First-principles data

Crystal	Symmetry	System	Theory	Remark	Result
AuAl2	#225	Al-site Li (Li_Al), chemical potentials bounded by the elemental phases or spontaneous vacancy formation, competing compounds not considered	RPBE on r²SCAN geometries	not checked against measurements	solution energy (Au-rich, Li from bulk Li) -0.64 eV; solution energy (Al-rich, Li from bulk Li) -0.02 eV
CoSi2	Fm-3m	K on Si's site	r2SCAN meta-GGA	not checked against measurements	solution energy (against bulk K and bulk Si) 6.24 eV
Os	#194	Ti substitutional (Ti_Os)	r2SCAN meta-GGA	not checked against measurements	solution energy (against bulk Ti) -1.18 eV
NbSi2	#180	O interstitial (O_i), preferred site, O with 2 Si nearest neighbors, H2O as O source and H2 as by-product	PBEsol on rescaled r²SCAN geometries	not checked against measurements	solution energy (without zero-point energy) 2.28 eV; solution energy (with zero-point energy from r2SCAN) 2.07 eV
platinum interstitial in amorphous W4N	-	initially placed in the largest voids and relaxed, averaged over sites	PBEsol on r²SCAN geometries	not checked against measurements; a learned potential made the glass; the glass settled further at some sites	solution energy (against bulk Pt) -0.79 eV
Ni3Si	#221	Cl trapped at a vacancy of Ni, Cl coordinated by 4 Ni and 4 Si, vacancy formation energy included, Cl referenced to Cl2 gas and removed Ni to elemental Ni	r2SCAN meta-GGA	not checked against measurements	solution energy (without zero-point energy) 4.00 eV; solution energy (with zero-point energy) 4.04 eV
NiSi2	#225	Si-site Nb (Nb_Si), chemical potentials bounded by the elemental phases or spontaneous vacancy formation, competing compounds not considered	RPBE on r²SCAN geometries	not checked against measurements	solution energy (Ni-rich, Nb from bulk Nb) 0.10 eV; solution energy (Si-rich, Nb from bulk Nb) 0.57 eV
NbAl3	#139	P trapped at a vacancy of Al, lowest-energy Al site, P coordinated by 8 Al and 4 Nb, vacancy formation energy included, P referenced to P2 gas and Al to the pure element	r2SCAN meta-GGA	not checked against measurements	solution energy (without zero-point energy) -0.21 eV; solution energy (with zero-point energy) -0.19 eV
V2N	P-31m	Mg on V's site	r2SCAN meta-GGA	not checked against measurements	solution energy (against bulk Mg and bulk V) 1.63 eV
ZrC	#225	Nb interstitial (Nb_i)	RPBE on r²SCAN geometries	not checked against measurements	solution energy (against bulk Nb) 8.20 eV
WC	#187	W-site Ta (Ta_W), chemical potentials bounded by the elemental phases or spontaneous vacancy formation, competing compounds not considered	RPBE on r²SCAN geometries	not checked against measurements	solution energy (W-rich, Ta from bulk Ta) -0.14 eV; solution energy (C-rich, Ta from bulk Ta) -0.54 eV
HfC	#225	Hf-site La (La_Hf)	r2SCAN meta-GGA	not checked against measurements	solution energy (against bulk La and bulk Hf) 5.25 eV
Ta4N5	#87	Mo interstitial (Mo_i)	PBEsol on r²SCAN geometries	not checked against measurements	solution energy (against bulk Mo) 1.66 eV
iridium interstitial in amorphous La2Hf2O7	-	q = 0, average of the lowest-energy sites of the cells	PBEsol on r²SCAN geometries	not checked against measurements; a learned potential made the glass	solution energy (against bulk Ir) 3.36 eV; solution energy (against a free Ir atom) -5.02 eV
amorphous-phase MgSiO3	-	one Ar atom, most stable location in one simulation box, center-to-nearest-atom distance in undisturbed glass: 2.69 Å, shortest contact: Ar···O 2.82 Å	PBE0-D3(BJ) on r²SCAN+rVV10 geometries	not checked against measurements; a learned potential made the glass	solution energy (from the free gas, negative if bound) -0.01 eV
amorphous As2Se3	-	one HF molecule, at one cell's lowest site, centred 2.92 Å from the nearest atom of the undisturbed glass, closest contact H to Se 2.23 Å	r²SCAN+rVV10	not checked against measurements; a learned potential made the glass	solution energy (from the free gas, negative if bound) -0.53 eV; zero-point correction to the solution energy 0.04 eV